DFT results

| Compound | Space group | System | Theory | Surface energy [J/m2] |
|---|---|---|---|---|
| tetragonal Al4Ca (1 1 0) | I4/mmm | - | r²SCAN+rVV10 | 1.0 |
| ZrPd2 | I4/mmm | (112) surface | r²SCAN | 1.7 |
| scheelite-type ZnSrF4 (0 0 1) | - | - | r²SCAN | 0.5 |
| orthorhombic CaSe2O5 (0 0 1) | Pbca | - | r²SCAN | 0.4 |
| orthorhombic SnPtCa (1 0 1) | Pnma | - | r²SCAN | 0.8 |
| rhombohedral GeSb2Se4 (0001) | R3m | - | r²SCAN+D4 | 0.1 |
| Al2SnTe | I-42d | (102) surface | r²SCAN | 0.6 |
| La2Rh3Ge | R-3m | (11-23) surface | r²SCAN | 1.2 |